First-principles data

HSE06 on r2SCAN geometries gives an O atom (bonded to 3 Ga; 2.86 Å from the defect) at interstitial H (charge -1; as H on metal; nearest metals Zn at 1.7 Å, Ga at 1.7 Å, Zn at 2.7 Å, Ga at 3.2 Å and Ga at 3.2 Å) in amorphous InGaZnO₄ (remark: such values missed their lab check; a learned potential made the glass; usually not the lowest form at this charge) a C_Q (e²qQ/h) of ¹⁷O of 3.51 MHz.